[DD-RSH-CAM with spin-orbit coupling] rhombohedral Na4HgAs2 in R-3m, rhombohedral: computed excess of the least direct gap over the band gap by DD-RSH-CAM = 0.19 eV
[DD-RSH-CAM with spin-orbit coupling] tetragonal RhVO4 in I4_1md, tetragonal: computed excess of the least direct gap over the band gap by DD-RSH-CAM = 0.11 eV
[DD-RSH-CAM with spin-orbit coupling] 6H-RbMgH3: computed excess of the least direct gap over the band gap by DD-RSH-CAM = 0.34 eV
[DD-RSH-CAM with spin-orbit coupling] tetragonal ZnGa2GeAs4 in I-4, tetragonal: computed excess of the least direct gap over the band gap by DD-RSH-CAM = 0.02 eV
[DD-RSH-CAM with spin-orbit coupling] trigonal Na2BaHfSi2O8 in P-3, trigonal: computed excess of the least direct gap over the band gap by DD-RSH-CAM = 0.04 eV
[DD-RSH-CAM with spin-orbit coupling] orthorhombic Li2SnSe3 in Imm2, orthorhombic: computed excess of the least direct gap over the band gap by DD-RSH-CAM = 0.00 eV
[DD-RSH-CAM with spin-orbit coupling] monoclinic LiAlSeBr2 in Cc, monoclinic: computed excess of the least direct gap over the band gap by DD-RSH-CAM = 0.00 eV
[DD-RSH-CAM with spin-orbit coupling] defect chalcopyrite ZnIn2Se4: computed excess of the least direct gap over the band gap by DD-RSH-CAM = 0.00 eV
[DD-RSH-CAM with spin-orbit coupling] monoclinic SrSnS2 in P2_1/c, monoclinic: computed excess of the least direct gap over the band gap by DD-RSH-CAM = 0.12 eV
[DD-RSH-CAM with spin-orbit coupling] orthorhombic CsPbBr3: computed excess of the least direct gap over the band gap by DD-RSH-CAM = 0.00 eV
[DD-RSH-CAM with spin-orbit coupling] monoclinic Rb2SbBrCl4 in Cm, monoclinic: computed excess of the least direct gap over the band gap by DD-RSH-CAM = 0.27 eV
[DD-RSH-CAM] monoclinic Ca2BCN in Cm, monoclinic: computed excess of the least direct gap over the band gap by DD-RSH-CAM = 0.64 eV
[DD-RSH-CAM with spin-orbit coupling] tetragonal Hg4OF2 in I-42d, tetragonal: computed excess of the least direct gap over the band gap by DD-RSH-CAM = 0.24 eV
[DD-RSH-CAM with spin-orbit coupling] rhombohedral KInS2 in R-3m, rhombohedral: computed excess of the least direct gap over the band gap by DD-RSH-CAM = 0.18 eV
[DD-RSH-CAM with spin-orbit coupling] Tl2HgGeSe4 in I-42m: computed excess of the least direct gap over the band gap by DD-RSH-CAM = 0.00 eV
[DD-RSH-CAM with spin-orbit coupling] tetragonal Ca2ZnN2 in I4/mmm, tetragonal: computed excess of the least direct gap over the band gap by DD-RSH-CAM = 0.13 eV
[DD-RSH-CAM with spin-orbit coupling] orthorhombic SbSeI in Pnma, orthorhombic: computed excess of the least direct gap over the band gap by DD-RSH-CAM = 0.03 eV
[DD-RSH-CAM] orthorhombic NaBeP in Pnma, orthorhombic: computed excess of the least direct gap over the band gap by DD-RSH-CAM = 0.18 eV
[DD-RSH-CAM] rhombohedral NaAlS2 in R-3m, rhombohedral: computed excess of the least direct gap over the band gap by DD-RSH-CAM = 0.59 eV
[DD-RSH-CAM with spin-orbit coupling] Ag2SrSiS4 in I-42m: computed excess of the least direct gap over the band gap by DD-RSH-CAM = 0.60 eV
[DD-RSH-CAM with spin-orbit coupling] chalcopyrite CuGaS2: computed excess of the least direct gap over the band gap by DD-RSH-CAM = 0.00 eV
[DD-RSH-CAM with spin-orbit coupling] monoclinic (C2H3N)2(Br2) in C2/m, monoclinic: computed excess of the least direct gap over the band gap by DD-RSH-CAM = 0.03 eV
[DD-RSH-CAM with spin-orbit coupling] In2SiCl6 in Fm-3m: computed excess of the least direct gap over the band gap by DD-RSH-CAM = 0.81 eV
[DD-RSH-CAM with spin-orbit coupling] hexagonal BaAgAs in P6_3/mmc, hexagonal: computed excess of the least direct gap over the band gap by DD-RSH-CAM = 0.00 eV